{"compound": "FeZrI₄Br₂", "space_group": "C2/m", "method": "r2SCAN+U", "atomic volume [Å³/atom]": 44.1}
{"compound": "TiGeSb", "space_group": "P4/nmm", "method": "PBE", "ΔEf [eV/atom]": -0.43}
{"compound": "RbFeF4", "space_group": "P4/mmm", "method": "r2SCAN linear response, Monte Carlo", "Néel temperature from linear-response theory [K]": 287, "measured": "RbFeF4 (phase not stated): Néel temperature 133 K (single crystal, Mössbauer spectroscopy)"}
{"compound": "LiHB₂O₄", "space_group": "Pc", "method": "HSE06", "calculated minimum vertical gap between the valence and conduction bands [eV]": 8.72}
{"compound": "VW(BO₃)₂", "space_group": "R3̄", "method": "r2SCAN+U", "atomic volume [Å³/atom]": 9.6}
{"compound": "niobium telluride (NbTe₂)", "space_group": "R3̄m", "method": "r2SCAN+rVV10", "maximum local magnetic moment [μ_B]": 0.21, "magnetization [T]": 0.01, "magnitude of the spin polarisation P at the Fermi energy [%]": 1, "magnetic energy difference ΔE = E_other − EFM (lowest-energy other order) [meV per magnetic atom]": 1}
{"compound": "TlAgCdTe2", "space_group": "I-4m2", "method": "r2SCAN+rVV10", "atomic volume [Å³/atom]": 29.6}
{"compound": "MgRuF6", "space_group": "R-3", "method": "r2SCAN", "theoretical density [g/cc]": 3.97, "formation energy ΔEcp relative to the most competing phases [meV/atom]": -39, "E_coh [eV/atom]": 4.34}